First-principles data

aqueous [Sr(C2H4O7P2)(H2O)5]²⁻ ion, distorted square antiprismatic, singlet, ligand bound by 1 alcohol OH and 2 phosphoryl O, protonated at coordinated alcohol O; ligand, in any protonation state: 1-hydroxyethane-1,1-diphosphonate
functional: ωB97M-V/SMD//B3LYP-D4 with no outer waters
ε_HOMO: -8.845 eV
lowest unoccupied MO energy (orbital may be spatially diffuse): 0.520 eV
implicit solvation energy: -1210.9 kJ/mol
molecular dipole moment referenced to the center of mass: 40.17 D

[ReO3Cl(H2O)2](aq), singlet state, distorted octahedral geometry
functional: ωB97M-V/SMD//B3LYP-D4 with no outer waters
ε_HOMO: -10.888 eV
lowest unoccupied MO energy (orbital may be spatially diffuse): -0.815 eV
implicit solvation energy: -125.4 kJ/mol
dipole moment: 11.67 D

[AuCl4]⁻(aq), square-planar geometry, singlet state
functional: ωB97M-V/SMD//B3LYP-D4 with no outer waters
ε_HOMO: -10.027 eV
lowest unoccupied MO energy (orbital may be spatially diffuse): -2.040 eV
implicit solvation energy: -178.7 kJ/mol
molecular dipole moment referenced to the center of mass: 0.01 D

aqueous [MoO3(C2O4)]²⁻ ion, distorted trigonal bipyramidal, singlet, ligand bound by 2 carboxyl O; ligand, in any protonation state: oxalate
functional: ωB97M-V/SMD//B3LYP-D4 with no outer waters
ε_HOMO: -9.903 eV
lowest unoccupied MO energy (orbital may be spatially diffuse): 0.709 eV
implicit solvation energy: -780.4 kJ/mol
molecular dipole moment referenced to the center of mass: 2.77 D

[AlF3(OH)]⁻(aq), tetrahedral coordination, spin singlet
functional: ωB97M-V/SMD//B3LYP-D4 with no outer waters
ε_HOMO: -11.035 eV
lowest unoccupied MO energy (orbital may be spatially diffuse): 0.696 eV
implicit solvation energy: -244.1 kJ/mol
molecular dipole moment referenced to the center of mass: 2.35 D

aqueous [Zr(C3H3O4)(OH)(H2O)5]²⁺ ion, dodecahedral, singlet, ligand bound by 2 carboxyl O, protonated at carboxyl O; ligand, in any protonation state: malonate
functional: ωB97M-V/SMD//B3LYP-D4 with no outer waters
ε_HOMO: -10.728 eV
lowest unoccupied MO energy (orbital may be spatially diffuse): 0.362 eV
implicit solvation energy: -994.0 kJ/mol
molecular dipole moment referenced to the center of mass: 22.81 D

[Pd(C3H2O4)(H2O)2](aq), square planar, singlet, ligand bound by 2 carboxyl O; ligand, in any protonation state: malonate
functional: ωB97M-V/SMD//B3LYP-D4 with no outer waters
ε_HOMO: -10.059 eV
lowest unoccupied MO energy (orbital may be spatially diffuse): -0.242 eV
implicit solvation energy: -198.2 kJ/mol
dipole moment: 19.03 D

[Sb(C3H2O4)(OH)2(H2O)]⁻(aq), seesaw, singlet, ligand bound by 1 carboxyl O; ligand, in any protonation state: malonate
functional: ωB97M-V/SMD//B3LYP-D4 with no outer waters
ε_HOMO: -9.596 eV
lowest unoccupied MO energy (orbital may be spatially diffuse): 0.864 eV
implicit solvation energy: -312.5 kJ/mol
molecular dipole moment referenced to the center of mass: 17.53 D